Calculated properties

an O vacancy in a stack of orthorhombic Hf0.5Zr0.5O2 between W(001) electrodes with 6.0 more O per nm², 2.1 Å from the electrode's outer plane at interface 1, at a site bonded to 1 W + 2 Zr, 7.5×10¹³ per cm²
functional: r2SCAN
remark: one site in one model
electron transfer to the electrode from the defect (QTAIM/Bader), number of electrons: 0.90
shortest interatomic distance across the vacancy (Zr–W): 3.77 Å

amorphous InGaZnO4 surface bearing 6.9 OH groups per nm², reaction MoO2Cl2 → MoO2Cl* + Cl* at a full inhibitor layer of aniline (bound by aniline + OH* → C6H6N* + H2O; 4.3 per nm²), less one molecule per cell,, 1.16 nm² cell
functional: r2SCAN+rVV10
remark: one patch of a glass that a learned potential made; the slab has a lower form
reacting Mo–O bond distance at the saddle point: 2.82 Å
reacting Cl–Zn bond distance at the saddle point: 3.07 Å
reacting Mo–Cl bond distance at the saddle point: 2.42 Å

CHCHC(O)CHCHC(ads) → CCHCHC(O)CHC(ads) + H(ads) on the Mo(110) surface
functional: r2SCAN+rVV10//rev-vdW-DF2
remark: not checked against measurements
ΔrE for separately adsorbed species: -0.28 eV

α-cristobalite SiO2(101) with 4.9 single silanols per nm², gain peak (mostly the O-H stretch of hydrogen-bonded OH bonded to Si) in the infrared difference spectrum (after less before, reacting groups only, field normal to the surface, 20 cm-1 line width) of the step Hf-O-H* + SiH3(NiPr2) → Hf-O-SiH3* + HNiPr2 (earlier: HfCl4 binds at O-H and loses Cl as HCl, then H2O replaces the grafted group's Cl with OH, releasing HCl (three times)), 1.6 nm² cell
functional: r2SCAN+rVV10
remark: not checked against measurements; the product may have lower forms
increase in infrared intensity per cell (equivalent single line of the same height): 250 km/mol

h-boron nitride, complex formed by the N vacancy and the B vacancy, at the measured lattice, charge -1, spin 1/2, about C2v symmetry, nucleus: B with 3 N at 1.39 to 1.47 Å, 1.39 Å from the atom with the most spin, mean of 2 alike
functional: r2SCAN on HSE06 geometries
remark: in a test radical the isotropic part was over 25% off the all-electron value
isotropic component of the boron-11 hyperfine interaction: -11.6 MHz
¹¹B anisotropic hyperfine constant b (A∥ = a + 2b): 3.28 MHz

gas-phase dissociation Ru(acac)2⁻ → Ru(acac)⁻ + acac, acac: acetylacetonato
functional: ωB97M-V//ωB97X-D3(BJ)
remark: not checked against measurements
E_diss at 0 K: 4.85 eV

Pca2₁ Hf0.5Zr0.5O2 with 6.25% Ti on the cation sites, clamped to the polar phase's (111) plane at +1% biaxial strain, in its own lowest orientation, one quasi-random Hf15Zr15Ti2O64 cell
functional: LDA
remark: not checked against measurements
pseudocubic short-axis length: 4.994 Å
middle pseudocubic lattice parameter: 5.012 Å
longest pseudocubic lattice parameter: 5.212 Å

CCOH(ads) → CCO(ads) + H(ads) on the Cu(111) surface
functional: harmonic transition-state theory on RPBE//rev-vdW-DF2
log₁₀ of the forward rate constant kf (s⁻¹) at 200 °C: 7.7
log₁₀ of the forward rate constant kf (s⁻¹) at 300 °C: 8.6
log₁₀ of the forward rate constant kf (s⁻¹) at 400 °C: 9.3
base-10 logarithm of the per-site reverse rate constant in s⁻¹ at 300 °C and unit coverages: -2.2

sapphire (alumina), Zn substitutional on Al, charge +1, spin 1, about C3 symmetry, nucleus: Al with 6 O at 1.84 to 1.99 Å, 1.99 Å from the atom with the most spin
functional: PBEsol on HSE06 geometries
²⁷Al quadrupolar coupling constant: 3.77 MHz
net spin within the atom's Voronoi cell: -0.004 electrons

the transition state of the gas-phase protolysis AlH(CH3)2 + HCl → AlH(CH3)Cl + CH4, singlet path
functional: ωB97X-D3(BJ)
length of the breaking Al–C bond: 2.04 Å
MBO of the breaking Al–C bond: 0.83
length of the breaking H–Cl bond: 1.41 Å
MBO of the breaking H–Cl bond: 0.67
d(Al–Cl) of the forming bond: 2.49 Å
Al–Cl Mayer bond order (forming bond): 0.43

(001) superlattice composed of the perovskites SrTiO3 and BaTiO3, 1 and 3 cation planes in turn, stress-free, space group Cm, pseudocubic axes a ≤ b
functional: PBEsol
remark: not checked against measurements; the cell is polar, so this may be a frozen ferroelectric's response; omits the quantum motion that keeps real SrTiO3 non-polar
P_ionic from formal oxidation states: 21.2 μC cm⁻²

4H-silicon carbide, In substitutional on Si, on the hexagonal site of Si, net spin 1 μB at charge 0 and 0 μB at charge -1
functional: DD-r2SCAN
remark: such values missed their lab check
classical (Franck-Condon) emission energy for radiative electron capture at charge 0: 2.63 eV
E_abs for electron photoemission to the conduction band from q = -1 (vertical): 3.21 eV
classical (Franck-Condon) emission energy for radiative hole capture at charge -1: 0.29 eV
E_abs for hole photoemission to the valence band from q = 0 (vertical): 0.88 eV